Calculated properties

Hf adatom on bare GaN(10-10) by r2SCAN+rVV10 (remark: a lower site may have been missed) → distance to the nearest N atom (at the easiest hop's saddle) 1.90 Å, height above the clean surface's outermost atom (at the easiest hop's saddle) 1.67 Å, Bader charge (at the easiest hop's saddle) 1.10 e, magnitude of its Hirshfeld spin moment (at the easiest hop's saddle) 0.75 μB
single Au adatom on monolayer h-BN under 1.5% of biaxial tension by r2SCAN+rVV10 → distance to the nearest N atom (at its lowest site) 2.39 Å, height above the clean surface's outermost atom (at its lowest site) 2.42 Å, Bader charge (at its lowest site) -0.11 e, magnitude of its Hirshfeld spin moment (at its lowest site) 0.81 μB
Mg adatom on bare ZrN(100) by r2SCAN+rVV10 (remark: the program warned about an electronic state) → distance to the nearest N atom (at its lowest site) 2.18 Å, height above the clean surface's outermost atom (at its lowest site) 2.13 Å, Bader charge (at its lowest site) 0.36 e, magnitude of its Hirshfeld spin moment (at its lowest site) 0.00 μB